First-principles data

r²SCAN gives BaAgSF in P4/nmm, tetragonal an electron occupation of the 4d subshell per silver atom of 9.9, an occupied Ag 4d band center relative to the valence band maximum of -3.40 eV, an electron occupation of the 5p subshell per barium atom of 6.0, an occupied Ba 5p band center relative to the valence band maximum of -12.15 eV, an electron occupation of the 3p subshell per sulfur atom of 5.2 and an occupied S 3p band center relative to the valence band maximum of -2.18 eV.
r2SCAN shifted to the HSE06 gap predicts that Li4ScSbO6 in C2 has a n(589 nm, E ⊥ ab) of 1.82, an index of refraction along b at a wavelength of 589 nm of 1.87 and a real part of the refractive index for E ∥ a at 589 nm of 1.87.